Simulation summary

V6Pd2CuAu (Amm2), -3% uniaxial strain along [001] / r2SCAN+SOC / calculated band gap: 0.0 eV